Q: What does DFT (PBE) give for the (010) surface of LaCu2InO4 (C2/m) (7.3 Å film)?
A: The E_vac − E_CBM is 2.88 eV.

Task: estimate the DFT-LDA result for Te substituting for Br (6-fold site) in Li6VBr8 (I4/mmm) (1 in 16).
Answer: unit-cell parameter a 7.575 Å, lattice parameter c 10.77 Å, average bond length at the dopant site (6 nearest neighbors) 2.679 Å and change in average atomic volume 3.170 %

Q: What does DFT (PBE) give for InSc4YN6 (#5)?
A: The theoretical max. energy gap near E_F is 0.762 eV and the theoretical electronic gap between occupied and empty levels is 0.762 eV.

Task: estimate the PW91 result for the (10-10) surface of Hf3As2S3 (P-62m) (6.2 Å film).
Answer: theoretical minimum vertical band gap 0.344 eV

In the lab, PbZrO3 (Pbam) shows a density of 8.3 g/cm³.
Q: What does DFT (PBEsol) give for PbZrO3 (P4mm)?
A: The unit-cell parameter a is 4.118 Å, the lattice parameter c is 4.253 Å, the density is 7.977 g/cm^3, the average nearest-neighbor distance is 2.134 Å and the average bond length from Zr to its 5 closest atoms is 2.063 Å.

Task: estimate the PET-MAD-S 1.6+D3(BJ) (machine-learned potential) result for an isolated sheet of In3Se2S (#8) (2 layers thick).
Answer: cleavage energy E_cl 0.30 J m⁻²

Task: estimate the RPBE result for fluorite-type NiSi2.
Answer: near-Fermi-level density of states (DOS, window half-width ≈ 0.4 eV) 0.292 states/eV per atom

Task: estimate the DFT (PBEsol) result for Ga4Al2ZnAgHf4 (#2).
Answer: near-Fermi-level density of states (DOS, window half-width ≈ 0.4 eV) 0.514 states/eV per atom and formation energy referenced to the C2/m phases of Hf4AgZnAl6 and Hf4AgZnGa6 -7.156 meV per atom

Task: estimate the MACE-MPA-0 (machine-learned potential) result for Ta2CaBaO6 (#225).
Answer: bulk elastic modulus 177 GPa

In the lab, SnS2 (P-3m1) shows a formation enthalpy of -40 kcal/mol (298 K).
Task: estimate the MACE-MPA-0+D3(BJ) (machine-learned potential) result for 4H-SnS2 (P63mc).
Answer: formation energy from the elements -0.56 eV per atom

Q: What does MACE-MPA-0 (machine-learned potential) give for the (11-20) surface plane of Lu2PBi (#166) (film thickness 8.0 Å)?
A: The surface energy per unit area is 0.99 J m⁻².

Task: estimate the DFT (PBE) result for Zn3MgO4 (#6).
Answer: unit-cell parameter a 5.261 Å, length of lattice vector b 3.292 Å, lattice parameter c 5.678 Å and angle between the a and c axes of the conventional cell 90.00 degrees

Task: estimate the DFT (PBEsol) result for a neutral Mg vacancy in ilmenite-type MgGeO3 (R-3) (40-atom cell, from the pure elements).
Answer: defect formation energy 9.09 eV

Task: estimate the PBE+D3(BJ) result for an isolated sheet of Sb4Se3Te3 (#12) (2 layers thick).
Answer: direction-averaged hole mass m_h (harmonic mean) 0.248 m₀

Q: What does DFT-LDA give for a neutral missing tellurium atom (3-fold site) in BiAuTe4 (#10) (simulation box of 24 atoms)?
A: The near-Fermi-level density of states (DOS, window half-width ≈ 0.4 eV) is 0.425 states/eV per atom.

Task: estimate the DFT-LDA result for a cadmium-on-lithium substitution in Sn2AuLi (#164) (1 in every 9 substituted) (remark: doubtful: it includes the strain energy of another functional's geometry).
Answer: ΔE_sub 0.78 eV

Task: estimate the RPBE result for Bi substituting for Te (site 3 of 5) in Cd3Mn2Te5 (Cm) (1 in 15).
Answer: theoretical electronic gap between occupied and empty levels 0.000 eV

In the lab, Bi (R-3m) shows a work function of 4.22 eV (photoelectric).
Q: What does r²SCAN+D4 give for the (0001) surface of rhombohedral Bi (R-3m) (7.8 Å film) (remark: doubtful)?
A: The workfunction is 4.20 eV.

Q: What does DFT (PBEsol) give for the (110) surface plane of InCuAuLi (#216) (film thickness 4.4 Å)?
A: The near-Fermi-level density of states (DOS, window half-width ≈ 0.2 eV) is 0.543 states/eV per atom.

Task: estimate the DFT (PBE) result for the (11-20) surface of TaMoN2 (P3m1) (6.1 Å film).
Answer: near-Fermi-level density of states (DOS, window half-width ≈ 0.2 eV) 0.373 states/eV per atom

Task: estimate the DFT (PBEsol) result for the (110) surface plane of NbTaC2 (#123) (film thickness 6.7 Å).
Answer: surface energy per unit area 1.78 J m⁻²

Task: estimate the SevenNet-0+D3(BJ) (machine-learned potential) result for AlInCs2Br2Cl4 (#139).
Answer: maximum phonon frequency at Γ (simulation cell) 357.5 1/cm

Q: What does revTPSS give for a neutral Sn-on-Te antisite (site 1 of 3) in SnPtS2Te2 (Cm) (24-atom cell)?
A: The theoretical electronic gap between occupied and empty levels is 0.000 eV.

Task: estimate the DFT (PBE) result for the (001) surface plane of bcc Hg (film thickness 9.4 Å).
Answer: average nearest-neighbor distance 3.521 Å, vertical distance between the film's topmost and bottommost nuclei 8.947 Å and shortest interatomic distance d_min 3.519 Å